Simulation summary

formula  space group  system  theory  remark  result
SrCaNiZn  R3m, rhombohedral  -  DFT (r2SCAN)  -  D(E) averaged from about 0.4 eV below to about 0.4 eV above E$_F$ 0.657 states/eV per atom
InSbSnS  R3m, rhombohedral  Hg atom occupying an In lattice site, 1 in 8  vdW-DF3-opt1  doubtful: it includes the strain energy of another functional's geometry  substitutional energy 0.8 eV
Pt$_8$Al(100)  I4/mmm, tetragonal  8.3 Å film  HSEsol  doubtful: it includes the strain energy of another functional's geometry  E$_{surf}$ 2.5 J m-2
ZrTiCoNiGe$_2$  Pm, monoclinic  -  PET-OMat-S (machine-learned potential)  -  incompressibility 151 GPa
TiMnRhSn  F$\bar{4}$3m, cubic  neutral Rh on the Mn site, 32-atom cell, from the pure elements  MACE-MPA-0+D3(BJ) (machine-learned potential)  -  ΔE$_f$ -1.1 eV
La$_5$NiTe$_2$(100)  Pbam, orthorhombic  4.0 Å film  DFT (r2SCAN)  -  E$_{vac}$ − E$_F$ 2.7 eV
Sr$_2$Cu(100)  I4/mcm, tetragonal  11.4 Å film  HISS  doubtful: it includes the strain energy of another functional's geometry  E$_{surf}$ 0.4 J m-2
Sc$_2$RhIn$_8$  P4/mmm, tetragonal  neutral vacant In site (site 1 of 3), 33-atom cell  BLYP  -  D(E) averaged from about 0.4 eV below to about 0.4 eV above E$_F$ 0.403 states/eV per atom
VSe2H  -  neutral H vacancy in a sheet, 48-atom cell  DFT (r2SCAN)  -  electron affinity χ 5.0 eV
NbSn2S6  P-31m  sheet, 1 layer  DFT (r2SCAN)  doubtful: it includes the strain energy of another functional's geometry  formation energy from the elements -0.7 eV per atom
Hg$_2$Zn$_3$SeS$_3$Te  Pm, monoclinic  -  revPBE0  doubtful: it includes the strain energy of another functional's geometry  mixing enthalpy with respect to R3m Hg$_2$Zn$_3$Se$_4$Te and R3m Hg$_2$Zn$_3$S$_4$Te -0.767 meV atom⁻¹
ScGe  C2/c, monoclinic  -  SOGGA  -  D(E) averaged from about 0.4 eV below to about 0.4 eV above E$_F$ 0.514 states/eV per atom
Na$_2$CdSiSe$_3$S  Cm, monoclinic  -  PET-OMAD-S (machine-learned potential)  -  polycrystalline shear wave velocity 1.821 km s⁻¹; Debye temperature derived from elastic moduli 214.1 K
Cu$_7$In  Fm$\bar{3}$m, cubic  neutral vacant Cu site (next to 12 Cu), 32-atom cell, In-rich  vdW-DF2  -  ΔE$_f$ 0.7 eV
Na2SnF6  P-31m  -  M05-2X  -  calculated largest E$_g$ near the Fermi energy 11.97 eV; calculated energy gap between occupied and unoccupied states 11.97 eV
InGa$_4$Al$_3$N$_8$  Pm, monoclinic  neutral vacant Ga site (site 4 of 4), 64-atom cell  SCAN+rVV10  doubtful  calculated largest E$_g$ near the Fermi energy 1.030 eV